## W(110)/Si-ended FeSi-structured CoSi(111) stack
r2SCAN+rVV10 results
work of separation: 4.73 J/m²
work of adhesion Wad (at most 2γ_metal): 4.73 J/m²
wetting angle θ: 78 deg
interfacial distance: 1.68 Å

## P42/mnm SnO2(100) on P-3m1 CaCd2Sb2(0001)
r2SCAN+rVV10 results
work of separation: 0.69 J/m²
shortest film–substrate distance: 2.27 Å
interfacial dipole energy: 1.48 eV

## In0.5625Ga0.4375As0.875Sb0.125/In0.375Al0.625As0.5625Sb0.4375 on InP(001)
HSE06 + SOC results
electron barrier from the first layer into the second layer: 0.897 eV
hole barrier from the first layer into the second layer: -0.037 eV
calculated energy gap of the first layer: 0.411 eV
calculated energy gap of the second layer: 1.271 eV

## cubic YZn(111)/rhombohedral SmSI(0001)
r2SCAN+rVV10 results
shortest film–substrate distance: 3.12 Å
interfacial dipole energy: -0.98 eV

## WP2 on AlGaN2(10-10)
DFT (r2SCAN) results
interfacial energy: 1.69 J/m²

## F-43m CdTe(100) on P-4m2 CdZnTe2(001) [zincblende (100)], fit 4
hybrid DFT (HSE06) results
remark: not checked against measurements
hole barrier from the film into the substrate: -0.11 eV
electron barrier from the substrate into the film: -0.35 eV

## Co(0001)/SiO2(101) (α-cristobalite type) stack
r2SCAN+rVV10 results
interfacial distance: 2.36 Å

## tetragonal AgAlSe2(103)/rhombohedral MoS2(0001)
r2SCAN+rVV10 results
work of separation: 0.25 J/m²
shortest film–substrate distance: 2.65 Å
interfacial dipole energy: 0.33 eV

## cubic SiGe(110) on top of trigonal Ag2BaS2(0001)
r2SCAN+rVV10 with HSE06 band edges results
hole barrier from the film into the substrate: 1.14 eV
electron barrier from the substrate into the film: 0.16 eV

## monoclinic Nb2O5(100) on top of λ-LaBO3(011)
r2SCAN+rVV10 with HSE06 band edges results
hole barrier from the film into the substrate: -1.49 eV
electron barrier from the substrate into the film: -4.12 eV

## R-3m PtCoO2(0001) on Fm-3m HfN(100)
r2SCAN+rVV10 results
work of separation: 5.23 J/m²
shortest film–substrate distance: 2.47 Å
junction contact potential: 3.09 eV

## Hf3Si2 in contact with H-terminated diamond(110)
DFT (r2SCAN) results
interfacial energy: 1.14 J/m²

## wurtz-stannite Cu2MgSiS4(110)/β-KBiS2(10-11)
r2SCAN+rVV10 results
work of separation: 0.39 J/m²
shortest film–substrate distance: 2.23 Å
interfacial dipole energy: 0.47 eV

## Tl3Hf–amorphous HfSiO4 interface
DFT (r2SCAN) results
remark: a learned potential made the glass; this method failed a lab check: effective work function on HfO₂
effective work function: 3.949 eV

## Pd(100)–SnS2 monolayer interface
r2SCAN+rVV10 with HSE06 band edges results
remark: this method failed a lab check: a barrier's change between two contacts, against spectra
electron Schottky barrier: 0.405 eV
hole Schottky barrier: 2.059 eV

## orthorhombic BaBr2(001)/hexagonal MoSe2(0001)
r2SCAN+rVV10 results
work of separation: 0.28 J/m²
shortest film–substrate distance: 3.44 Å
interfacial dipole energy: 0.20 eV